crystal & system & theory & remark & quadrupole coupling C_Q of ¹⁷O [MHz] & field-gradient asymmetry η \\
\hline
a-InGaZnO4 (low density, 5.53 g/cc) & O atom (of a hydroxyl; neighbours In at 2.19 Å (which has 5 O), In at 2.30 Å (6 O); H at 0.970 Å; 0.97 Å from the defect) at interstitial H (charge -1; as a hydroxyl; nearest metals In at 2.5 Å, In at 2.7 Å, Ga at 2.9 Å, In at 3.0 Å and Ga at 3.0 Å) & r2SCAN & such values missed their lab check; a learned potential made the glass; it may ionize in a larger cell; metals trap two of the electrons, and in HSE06 such forms are almost never as stable as charge +1; the sign means little, as η is near 1 & -6.42 & 0.92 \\